Calculated properties

[r2SCAN+rVV10] antiparallel PtS2 bilayer at the midpoint of the sliding path from AbC AcB to AbC BaC, stacking listed bottom to top, anions in uppercase (remark: not checked against measurements): ΔE vs. AbC AcB stacking = 22.38 meV per unit cell, vertical distance between the nearest atomic planes of adjacent layers = 3.061 Å
[r2SCAN+rVV10] antiparallel bilayer of HfS2 on ZrS2 in AbC CbA stacking, anion positions in capital letters, lowest plane first, strained to remove the lattice mismatch (remark: not checked against measurements): ΔE vs. AbC AcB stacking = 62.67 meV per unit cell, vertical distance between the nearest atomic planes of adjacent layers = 3.575 Å, potential step (top vacuum minus bottom vacuum) = 29.2 mV